Formula; System; Theory; Remark; Result
interstitial O in amorphous In-Ga-Zn-O with an In:Ga:Zn atomic ratio of 2:1:3; charge -2, as an oxide ion, with O bonded to Ga at 2.00 Å, In at 2.16 Å, In at 2.22 Å, Zn at 2.40 Å, In at 2.50 Å; r2SCAN meta-GGA; "a learned potential made the glass; a lower form exists"; "highest local vibrational mode frequency of the defect (harmonic, frozen host) 535 cm^-1; Bader charge of that O -1.32 e"
fluorine substituting for oxygen in amorphous indium gallium zinc oxide (In:Ga:Zn = 1:3:2); net charge +1, twofold-coordinated fluoride, F–Ga distances 1.89 and 2.13 Å; r2SCAN meta-GGA; a learned potential made the glass; "highest local vibrational mode frequency of the defect (harmonic, frozen host) 440 cm^-1; Bader charge of that F -0.79 e"
fluorine incorporated in place of oxygen in an amorphous In-Zn-O network (In-to-Zn ratio of 1 to 2); charge +1, as a fluoride ion, with F bonded to Zn at 2.05 Å, Zn at 2.09 Å, Zn at 2.16 Å, Zn at 2.34 Å; r2SCAN meta-GGA; a learned potential made the glass; "highest local vibrational mode frequency of the defect (harmonic, frozen host) 336 cm^-1; Bader charge of that F -0.81 e"